First-principles data

At the G0W0@r²SCAN (with r²SCAN's spin-orbit coupling added) level, Ba2In2Ta2O9 (P-3m1) shows a smallest direct bandgap in single-shot GW (G₀W₀) with spin–orbit effects of 3.63 eV and a calculated G0W0+SOC direct–fundamental gap difference of 0.23 eV.
According to G0W0@r²SCAN (with r²SCAN's spin-orbit coupling added), Mg4Zn2As2Te3 (R-3m) has a smallest direct bandgap in single-shot GW (G₀W₀) with spin–orbit effects of 1.69 eV and a calculated G0W0+SOC direct–fundamental gap difference of 0.35 eV.
At the G0W0@r²SCAN (with r²SCAN's spin-orbit coupling added) level, GaAl3As4 (P-43m) shows a smallest direct bandgap in single-shot GW (G₀W₀) with spin–orbit effects of 2.27 eV and a calculated G0W0+SOC direct–fundamental gap difference of 0.19 eV.
According to G0W0@r²SCAN (with r²SCAN's spin-orbit coupling added), KTaSe2 (P63/mmc) has a smallest direct bandgap in single-shot GW (G₀W₀) with spin–orbit effects of 1.39 eV and a calculated G0W0+SOC direct–fundamental gap difference of 0.30 eV.
At the G0W0@r²SCAN (with r²SCAN's spin-orbit coupling added) level, Sc2GaAlTe6 (P21/m) shows a smallest direct bandgap in single-shot GW (G₀W₀) with spin–orbit effects of 1.72 eV and a calculated G0W0+SOC direct–fundamental gap difference of 0.00 eV.
At the G0W0@r²SCAN (with r²SCAN's spin-orbit coupling added) level, TeSe (P3121) shows a smallest direct bandgap in single-shot GW (G₀W₀) with spin–orbit effects of 0.93 eV and a calculated G0W0+SOC direct–fundamental gap difference of 0.02 eV.
According to G0W0@r²SCAN, CaO (P63/mmc) has a smallest direct bandgap in single-shot GW (G₀W₀) with spin–orbit effects of 7.02 eV and a calculated G0W0+SOC direct–fundamental gap difference of 0.43 eV.
At the G0W0@r²SCAN (with r²SCAN's spin-orbit coupling added) level, Na2HgTe (Fm-3m) shows a smallest direct bandgap in single-shot GW (G₀W₀) with spin–orbit effects of 1.54 eV and a calculated G0W0+SOC direct–fundamental gap difference of 0.00 eV.
According to G0W0@r²SCAN (with r²SCAN's spin-orbit coupling added), Ge4TeSe3 (R3m) has a smallest direct bandgap in single-shot GW (G₀W₀) with spin–orbit effects of 0.37 eV and a calculated G0W0+SOC direct–fundamental gap difference of 0.06 eV.
According to G0W0@r²SCAN (with r²SCAN's spin-orbit coupling added), Ca3Sn2O7 (Cmc21) has a smallest direct bandgap in single-shot GW (G₀W₀) with spin–orbit effects of 5.22 eV and a calculated G0W0+SOC direct–fundamental gap difference of 0.06 eV.
According to G0W0@r²SCAN, LiTiO2F (C2/m) has a smallest direct bandgap in single-shot GW (G₀W₀) with spin–orbit effects of 6.06 eV and a calculated G0W0+SOC direct–fundamental gap difference of 0.01 eV.
At the G0W0@r²SCAN (with r²SCAN's spin-orbit coupling added) level, ScInSi2Se6 (R3) shows a smallest direct bandgap in single-shot GW (G₀W₀) with spin–orbit effects of 2.70 eV and a calculated G0W0+SOC direct–fundamental gap difference of 0.24 eV.
At the G0W0@r²SCAN (with r²SCAN's spin-orbit coupling added) level, niobium pentachloride (C2/m) shows a smallest direct bandgap in single-shot GW (G₀W₀) with spin–orbit effects of 4.22 eV and a calculated G0W0+SOC direct–fundamental gap difference of 0.03 eV.
At the G0W0@r²SCAN (with r²SCAN's spin-orbit coupling added) level, Cd2GaAlAs2S2 (P21) shows a smallest direct bandgap in single-shot GW (G₀W₀) with spin–orbit effects of 2.12 eV and a calculated G0W0+SOC direct–fundamental gap difference of 0.00 eV.
According to G0W0@r²SCAN (with r²SCAN's spin-orbit coupling added), CsLiO (Cmce) has a smallest direct bandgap in single-shot GW (G₀W₀) with spin–orbit effects of 4.36 eV and a calculated G0W0+SOC direct–fundamental gap difference of 0.00 eV.
At the G0W0@r²SCAN (with r²SCAN's spin-orbit coupling added) level, HgZn4BeTe6 (Cm) shows a smallest direct bandgap in single-shot GW (G₀W₀) with spin–orbit effects of 1.99 eV and a calculated G0W0+SOC direct–fundamental gap difference of 0.00 eV.
According to G0W0@r²SCAN (with r²SCAN's spin-orbit coupling added), MgSc2HfTe6 (P-31m) has a smallest direct bandgap in single-shot GW (G₀W₀) with spin–orbit effects of 1.88 eV and a calculated G0W0+SOC direct–fundamental gap difference of 0.73 eV.
At the G0W0@r²SCAN (with r²SCAN's spin-orbit coupling added) level, MgCdAs4 (F222) shows a smallest direct bandgap in single-shot GW (G₀W₀) with spin–orbit effects of 1.63 eV and a calculated G0W0+SOC direct–fundamental gap difference of 0.02 eV.
According to G0W0@r²SCAN (with r²SCAN's spin-orbit coupling added), W2TeSe3 (P-6m2) has a smallest direct bandgap in single-shot GW (G₀W₀) with spin–orbit effects of 0.85 eV and a calculated G0W0+SOC direct–fundamental gap difference of 0.00 eV.
At the G0W0@r²SCAN (with r²SCAN's spin-orbit coupling added) level, Pb3P4O13 (P1) shows a smallest direct bandgap in single-shot GW (G₀W₀) with spin–orbit effects of 6.14 eV and a calculated G0W0+SOC direct–fundamental gap difference of 0.04 eV.
At the G0W0@r²SCAN (with r²SCAN's spin-orbit coupling added) level, Se6S (C2) shows a smallest direct bandgap in single-shot GW (G₀W₀) with spin–orbit effects of 2.26 eV and a calculated G0W0+SOC direct–fundamental gap difference of 0.06 eV.
According to G0W0@r²SCAN (with r²SCAN's spin-orbit coupling added), LiMg2AlTe4 (I-42m) has a smallest direct bandgap in single-shot GW (G₀W₀) with spin–orbit effects of 3.88 eV and a calculated G0W0+SOC direct–fundamental gap difference of 0.00 eV.
According to G0W0@r²SCAN (with r²SCAN's spin-orbit coupling added), cubic sodium tungstate has a smallest direct bandgap in single-shot GW (G₀W₀) with spin–orbit effects of 7.85 eV and a calculated G0W0+SOC direct–fundamental gap difference of 0.00 eV.
At the G0W0@r²SCAN (with r²SCAN's spin-orbit coupling added) level, Be2PI (I-42d) shows a smallest direct bandgap in single-shot GW (G₀W₀) with spin–orbit effects of 2.95 eV and a calculated G0W0+SOC direct–fundamental gap difference of 0.00 eV.
According to G0W0@r²SCAN (with r²SCAN's spin-orbit coupling added), YAgTe2 (P-421m) has a smallest direct bandgap in single-shot GW (G₀W₀) with spin–orbit effects of 1.70 eV and a calculated G0W0+SOC direct–fundamental gap difference of 0.03 eV.
According to G0W0@r²SCAN (with r²SCAN's spin-orbit coupling added), NaBiSe2 (R-3m) has a smallest direct bandgap in single-shot GW (G₀W₀) with spin–orbit effects of 1.38 eV and a calculated G0W0+SOC direct–fundamental gap difference of 0.08 eV.
At the G0W0@r²SCAN (with r²SCAN's spin-orbit coupling added) level, Zn5Ga10Se12S8 (I-42m) shows a smallest direct bandgap in single-shot GW (G₀W₀) with spin–orbit effects of 2.65 eV and a calculated G0W0+SOC direct–fundamental gap difference of 0.00 eV.
According to G0W0@r²SCAN (with r²SCAN's spin-orbit coupling added), Be2Si2AsP3 (C2) has a smallest direct bandgap in single-shot GW (G₀W₀) with spin–orbit effects of 2.01 eV and a calculated G0W0+SOC direct–fundamental gap difference of 0.11 eV.
At the G0W0@r²SCAN (with r²SCAN's spin-orbit coupling added) level, Be3ZnGa4As4Te4 (P2221) shows a smallest direct bandgap in single-shot GW (G₀W₀) with spin–orbit effects of 2.28 eV and a calculated G0W0+SOC direct–fundamental gap difference of 0.03 eV.
At the G0W0@r²SCAN (with r²SCAN's spin-orbit coupling added) level, Ga2Al2GeSb2Te (C2) shows a smallest direct bandgap in single-shot GW (G₀W₀) with spin–orbit effects of 1.41 eV and a calculated G0W0+SOC direct–fundamental gap difference of 0.11 eV.
At the G0W0@r²SCAN (with r²SCAN's spin-orbit coupling added) level, ScAl3Te6 (P-31c) shows a smallest direct bandgap in single-shot GW (G₀W₀) with spin–orbit effects of 2.57 eV and a calculated G0W0+SOC direct–fundamental gap difference of 0.00 eV.
According to G0W0@r²SCAN (with r²SCAN's spin-orbit coupling added), Zn4GaAlAs2Se4 (P2) has a smallest direct bandgap in single-shot GW (G₀W₀) with spin–orbit effects of 2.17 eV and a calculated G0W0+SOC direct–fundamental gap difference of 0.00 eV.